[r²SCAN-D4/SMD//B3LYP-D4 with no outer waters] aqueous conversion of [Fe(C2H8NO)2(OH)2(H2O)2]³⁺ (octahedral, sextet, ligand bound by 2 alcohol OH, protonated at amine N ×2 and coordinated alcohol O ×2) to [Fe(C2H7NO)(C2H8NO)(OH)(H2O)3]³⁺ (octahedral, sextet, ligand bound by 1 alcohol O and 1 alcohol OH, protonated at amine N ×2 and coordinated alcohol O), balanced by liquid water; ligand, in any protonation state: ethanolamine (remark: not checked against measurements): ΔG°(25 °C) = -9.1 kJ/mol
[ωB97M-V/SMD//B3LYP-D4 with no outer waters] aqueous conversion of [In(C7H6N2)(OH)(H2O)4]²⁺ (octahedral, singlet, ligand bound by 1 ring N, protonated at ring N) to [In(C7H6N2)(OH)(H2O)5]²⁺ (pentagonal bipyramidal, singlet, ligand bound by 1 ring N, protonated at ring N), balanced by liquid water; ligand, in any protonation state: benzimidazole (remark: not checked against measurements): ΔG°(25 °C) = 15.9 kJ/mol
[r²SCAN-D4/SMD//B3LYP-D4 with no outer waters] the aqueous conversion of [InF(OH)(H2O)4]⁺ (octahedral, singlet) to [InF(OH)(H2O)3]⁺ (trigonal bipyramidal, singlet), balanced by liquid water (remark: not checked against measurements): ΔG°(25 °C) = 18.4 kJ/mol
[LC-ωPBE-D3(BJ)/SMD//B3LYP-D4 with no outer waters] the aqueous conversion of [Cu(C7H3NO4)(H2O)]⁻ (distorted T-shaped, singlet, ligand bound by 1 carboxyl O and 1 ring N) to [Cu(C7H3NO4)(H2O)]⁻ (square planar, singlet, ligand bound by 2 carboxyl O and 1 ring N), ligand, in any protonation state: dipicolinate (remark: not checked against measurements): ΔG°(25 °C) = -2.1 kJ/mol
[ωB97M-V/SMD//B3LYP-D4 with 12 explicit outer waters and a learned potential's vibrations] aqueous conversion of [Fe(HP2O7)(OH)(H2O)3]⁻ (octahedral, sextet, ligand bound by 2 phosphoryl O, protonated at phosphoryl O) to [Fe(H2P2O7)(OH)2(H2O)2]⁻ (octahedral, sextet, ligand bound by 2 phosphoryl O, protonated at phosphoryl O ×2), balanced by liquid water; ligand, in any protonation state: pyrophosphate (remark: not checked against measurements; unsure by about 10 kJ/mol): ΔG°(25 °C) = 4.0 kJ/mol
[PBE0-D3(BJ)/SMD//B3LYP-D4 with no outer waters] aqueous conversion of [LaF2(H2O)6]⁺ (dodecahedral, singlet) to [LaF2(H2O)5]⁺ (capped trigonal prismatic, singlet), balanced by liquid water (remark: not checked against measurements): ΔG°(25 °C) = -3.1 kJ/mol
[LC-ωPBE-D3(BJ)/SMD//B3LYP-D4 with no outer waters] aqueous conversion of [Si(C6H6O7)(OH)3]⁻ (trigonal bipyramidal, singlet, ligand bound by 1 alcohol O and 1 carboxyl O, protonated at carboxyl O ×2) to [Si(C6H5O7)(OH)2]⁻ (square pyramidal, singlet, ligand bound by 1 alcohol O and 2 carboxyl O, protonated at carboxyl O), balanced by liquid water; ligand, in any protonation state: citrate (remark: not checked against measurements): ΔG°(25 °C) = 7.3 kJ/mol
[ωB97M-V/SMD//B3LYP-D4 with 12 explicit outer waters and a learned potential's vibrations] the aqueous conversion of [B(H2PO4)(OH)2(H2O)] (tetrahedral, singlet, ligand bound by 1 phosphoryl O, protonated at phosphoryl O ×2) to [B(H2PO4)(OH)2] (trigonal planar, singlet, ligand bound by 1 phosphoryl O, protonated at phosphoryl O ×2), balanced by liquid water; ligand, in any protonation state: phosphate (remark: not checked against measurements; unsure by about 10 kJ/mol): ΔG°(25 °C) = 11.0 kJ/mol
[PBE0-D3(BJ)/SMD//B3LYP-D4 with no outer waters] aqueous conversion of [Ni(OH)2(H2O)4]⁺ (octahedral, doublet) to [Ni(OH)2(H2O)3]⁺ (square pyramidal, doublet), balanced by liquid water (remark: not checked against measurements): ΔG°(25 °C) = 11.1 kJ/mol
[LC-ωPBE-D3(BJ)/SMD//B3LYP-D4 with no outer waters] the aqueous conversion of [Cu(C5H7O2)(H2O)4]⁺ (octahedral, doublet, ligand bound by 2 carbonyl O) to [Cu(C5H7O2)(H2O)2]⁺ (square planar, doublet, ligand bound by 2 carbonyl O), balanced by liquid water; ligand, in any protonation state: acetylacetonate (remark: not checked against measurements): ΔG°(25 °C) = -4.5 kJ/mol
[r²SCAN-D4/SMD//B3LYP-D4 with no outer waters] aqueous conversion of [Cu(SO4)(H2O)5] (octahedral, doublet, ligand bound by 1 sulfuryl O) to [Cu(SO4)(H2O)4] (square pyramidal, doublet, ligand bound by 1 sulfuryl O), balanced by liquid water; ligand, in any protonation state: sulfate (remark: not checked against measurements): ΔG°(25 °C) = -4.0 kJ/mol
[PBE0-D3(BJ)/SMD//B3LYP-D4 with no outer waters] the aqueous conversion of [Zn(SO4)(H2O)5] (octahedral, singlet, ligand bound by 1 sulfuryl O) to [Zn(SO4)(H2O)4] (trigonal bipyramidal, singlet, ligand bound by 1 sulfuryl O), balanced by liquid water; ligand, in any protonation state: sulfate (remark: not checked against measurements): ΔG°(25 °C) = 5.1 kJ/mol